Calculated properties

crystal & space group & system & functional & remark & result \\
\hline
Ti2CrZn & P4/mmm & - & SCAN & - & N(E) within ~0.2 eV of E$_F$ 0.926 states/eV per atom; mean Fermi speed 2.860 10⁵ m/s \\
Mn$_3$Pt$_2$Fe$_3$ & R$\bar{3}$m & at 3 GPa & PBEsol & not the ground state & dilatation ΔV/V -1.498 % \\
Cs2NaInCl6 & Fm-3m & - & PET-OMat-S (machine-learned potential) & - & K$_0$ 18 GPa \\
LaSb$_2$ & Cmmm & on the lattice of LaBi2 & vdW-DF2 & - & N(E) within ~0.2 eV of E$_F$ 0.479 states/eV per atom \\
Cu2SiTe3 & Imm2 & - & MACE-MPA-0 (machine-learned potential) & - & K$_0$ 49 GPa \\
B2 VRu & - & at 4 GPa & MS-PBEl & - & N(E) within ~0.2 eV of E$_F$ 1.545 states/eV per atom; mean Fermi speed 3.269 10⁵ m/s \\
FeCoMn & Pnma & +2% uniaxial strain along [010] & MEAM (force field) & - & ΔE vs. the undeformed cell 2.971 meV per atom; applied uniaxial stress (σ > 0 for tension) 4.084 GPa \\
Ba$_6$Pt$_5$O$_{15}$ & R32 & - & SevenNet-0 (machine-learned potential) & - & atomic volume 16.2 Å3/atom \\